Calculated properties

clean monoclinic HfO2(-111), ordered monolayer of the alcohol C18H38O (R-OH → RO* + H*, R = octadecyl, H* on a surface anion)
functional: rev-vdW-DF2
remark: this kind of calculation missed its lab check; at one density or more, protons moved, so the layer isn't quite the equation's product
surface density that minimises the energy per molecule, of the two values 2.29 and 4.58: 2.29 molecules/nm²

bare Cu2O(111) surface, ordered monolayer of the thiol C8H18S (R-SH → RS* + H*, R = octyl, H* on a surface anion)
functional: r2SCAN+rVV10 on rev-vdW-DF2 geometries
remark: this kind of calculation missed its lab check; a non-stoichiometric surface may be more stable; at one density or more, the molecules pull a cation off the surface, and may etch it; at one density or more, includes a rearrangement of the surface
surface density that minimises the energy per molecule, of the two values 3.23 and 4.84: 3.23 molecules/nm²

bare anatase TiO2(101), ordered monolayer of the phosphonic acid C12H27O3P (R-PO(OH)2 → RPO3H* + H*, R = dodecyl, H* on a surface anion)
functional: BEEF-vdW on rev-vdW-DF2 geometries
remark: this kind of calculation missed its lab check; at one density or more, protons moved, so the layer isn't quite the equation's product
optimal packing density among 2.58, 3.45 and 5.17 (lowest energy per molecule): 2.58 molecules/nm²

clean W(110) single-crystal surface, ordered monolayer of the thiol C11H24OS (R-SH → RS* + ½ H2, R = 11-hydroxyundecyl)
functional: rev-vdW-DF2
remark: this kind of calculation missed its lab check
optimal packing density among 3.54, 4.04 and 4.72 (lowest energy per molecule): 3.54 molecules/nm²

clean Co(0001) single-crystal surface, ordered monolayer of the phosphonic acid C8H19O3P (R-PO(OH)2 → RPO3* + H2, R = octyl)
functional: BEEF-vdW on rev-vdW-DF2 geometries
remark: this kind of calculation missed its lab check
optimal packing density among 3.17, 3.81 and 4.76 (lowest energy per molecule): 4.76 molecules/nm²

clean Ru(0001) single-crystal surface, ordered monolayer of the alkyne C8H6 (R-C≡CH → RCC* + ½ H2, R = phenyl)
functional: optB88-vdW on rev-vdW-DF2 geometries
remark: this kind of calculation missed its lab check
optimal packing density among 3.17, 3.97 and 4.54 (lowest energy per molecule): 3.97 molecules/nm²

clean Cu(111) single-crystal surface, ordered monolayer of the phosphonic acid C6H6F9O3P (R-PO(OH)2 → RPO3H* + ½ H2, R = 1H,1H,2H,2H-perfluorohexyl)
functional: rev-vdW-DF2
remark: this kind of calculation missed its lab check
optimal packing density among 2.6, 3.04 and 3.64 (lowest energy per molecule): 3.64 molecules/nm²

clean monoclinic WO3(001), ordered monolayer of the phosphonic acid C6H7O3P (R-PO(OH)2 → RPO3H* + H*, R = phenyl, H* on a surface anion)
functional: rev-vdW-DF2
remark: this kind of calculation missed its lab check; at one density or more, protons moved, so the layer isn't quite the equation's product
surface density that minimises the energy per molecule, of the two values 1.84 and 3.69: 1.84 molecules/nm²

bare TiN(100) surface, ordered monolayer of the amine C6H7N (R-NH2 → RNH2*, R = phenyl)
functional: rev-vdW-DF2
remark: this kind of calculation missed its lab check
optimal packing density among 3.2, 3.74 and 4.48 (lowest energy per molecule): 3.20 molecules/nm²

bare α-Al2O3(0001), ordered monolayer of the phosphonic acid C11H25O4P (R-PO(OH)2 → RPO3H* + H*, R = 11-hydroxyundecyl, H* on a surface anion)
functional: BEEF-vdW on rev-vdW-DF2 geometries
remark: this kind of calculation missed its lab check; at one density or more, protons moved, so the layer isn't quite the equation's product; at one density or more, includes a rearrangement of the surface
optimal packing density among 2.56, 3.41 and 5.11 (lowest energy per molecule): 2.56 molecules/nm²

clean monoclinic ZrO2(-111), ordered monolayer of the carboxylic acid C11H5F17O2 (R-COOH → RCOO* + H*, R = 1H,1H,2H,2H-perfluorodecyl, H* on a surface anion)
functional: BEEF-vdW on rev-vdW-DF2 geometries
remark: this kind of calculation missed its lab check
surface density that minimises the energy per molecule, of the two values 2.25 and 3.38: 2.25 molecules/nm²

bare Mo(110), ordered monolayer of the alkyne C20H38 (R-C≡CH → RCC* + ½ H2, R = octadecyl)
functional: BEEF-vdW on rev-vdW-DF2 geometries
remark: this kind of calculation missed its lab check
optimal packing density among 3.58, 4.09 and 4.77 (lowest energy per molecule): 3.58 molecules/nm²

bare Ag(111), ordered monolayer of the thiol C2H6S (R-SH → RS* + ½ H2, R = ethyl)
functional: BEEF-vdW on rev-vdW-DF2 geometries
remark: this kind of calculation missed its lab check; without the metal adatoms that real thiolates bind
optimal packing density among 3.97, 4.63 and 5.56 (lowest energy per molecule): 4.63 molecules/nm²

(0001)-oriented alpha-quartz SiO2 substrate with 9.7 geminal surface hydroxyls per nm², ordered monolayer of the aminosilane C12H29NSi (O-H* + R-SiMe2(NMe2) → O-SiMe2R* + HNMe2, R = octyl)
functional: rev-vdW-DF2
remark: this kind of calculation missed its lab check
optimal packing density among 1.95, 2.44 and 3.25 (lowest energy per molecule): 1.95 molecules/nm²